DFT results

CaMn2Cl6 [C2/m, #12] / r2SCAN+U+rVV10 / electron density of states mass 1.7 m_e / effective density of conduction states at 300 K 5.7e+19 per cm³ / distance to the next conduction band of its spin 0.18 eV / distance to the conduction bottom of the other spin 0.26 eV / hole mass 2.3 m_e / hole density of states mass 4.5 m_e
CsNaHfF6 [P-31c, #163] / r2SCAN meta-GGA / electron density of states mass 0.59 m_e / effective density of conduction states at 300 K 1.1e+19 per cm³ / distance to the next conduction band 0.67 eV / hole mass 6.9 m_e / hole density of states mass 5.0 m_e / effective density of valence states at 300 K 2.8e+20 per cm³
RbKPdCl4 [Pmmm, #47] / r2SCAN+rVV10 / electron density of states mass 1.7 m_e / effective density of conduction states at 300 K 5.7e+19 per cm³ / distance to the next conduction band 4.10 eV / hole mass 3.7 m_e / hole density of states mass 7.8 m_e / effective density of valence states at 300 K 5.5e+20 per cm³
Cs3AuCl2 [Immm] / r2SCAN+rVV10 / electron density of states mass 2.9 m_e / effective density of conduction states at 300 K 1.2e+20 per cm³ / distance to the next conduction band 0.16 eV / hole mass 1.3 m_e / hole density of states mass 3.3 m_e / effective density of valence states at 300 K 1.5e+20 per cm³
C15H14N4O [P-1, #2] / r2SCAN+rVV10 / electron density of states mass 11 m_e / effective density of conduction states at 300 K 9e+20 per cm³ / distance to the next conduction band 0.05 eV / hole mass 28 m_e / hole density of states mass 15 m_e / effective density of valence states at 300 K 1.5e+21 per cm³
C15H17F2NO2 [P21, #4] / r2SCAN+rVV10 / electron density of states mass 7.9 m_e / effective density of conduction states at 300 K 5.5e+20 per cm³ / distance to the next conduction band 0.04 eV / hole mass 9.2 m_e / hole density of states mass 8.1 m_e / effective density of valence states at 300 K 5.7e+20 per cm³
Co2As2O7 [P-1, #2] / r2SCAN+U / electron density of states mass 0.40 m_e / effective density of conduction states at 300 K 6.4e+18 per cm³ / distance to the next conduction band of its spin 0.52 eV / hole mass 15 m_e / hole density of states mass 6.7 m_e / effective density of valence states at 300 K 4.4e+20 per cm³
Sr3W5N12 [Ia-3d, #230] / r2SCAN meta-GGA / electron density of states mass 0.88 m_e / effective density of conduction states at 300 K 2.1e+19 per cm³ / distance to the next conduction band 0.00 eV / hole mass 2.5 m_e / hole density of states mass 7.1 m_e / effective density of valence states at 300 K 4.8e+20 per cm³